Calculated properties

We ran DFT-HSE06 on a near-interface O vacancy in SiO2/4H-SiC(1-100) (2.0 Å into the amorphous SiO2 from interface 1, at a site bonded to 2 Si) (remark: one site in one model; one charge is only metastable; a nearby site is lower; a lower state of another sort isn't counted; this method missed its lab check) and found that its transition level above valence band of amorphous SiO2 (+1/0) is 1.53 eV and its transition level below conduction band of amorphous SiO2 (+1/0) is 5.95 eV.